Computed values

C1 I1 La2 (P6_3/mmc, no. 194); DFT (PBEsol); enthalpy of formation -0.74 eV per atom
ordered Ba0.5Ca0.5TeS3 (R3, no. 146); r2SCAN+rVV10; enthalpy of formation -0.97 eV per atom
Hg1 Ir1 Lu2 (P4/mmm, no. 123); r2SCAN meta-GGA; enthalpy of formation -0.79 eV per atom
Ba3 Lu4 O24 P6 (P2_1, no. 4); r2SCAN meta-GGA; enthalpy of formation -3.18 eV per atom
Ti2 Zr1 (P6/mmm, no. 191); DFT (PBEsol); enthalpy of formation 0.04 eV per atom
Ga1 S2 Y1 (R-3m, no. 166); HSE06 hybrid DFT; enthalpy of formation -1.50 eV per atom
Cu1 Ga1 La1 (P-6m2, no. 187); r2SCAN meta-GGA; enthalpy of formation -0.48 eV per atom
Pb2HfTiO6 (P4mm); r2SCAN meta-GGA; enthalpy of formation -2.65 eV per atom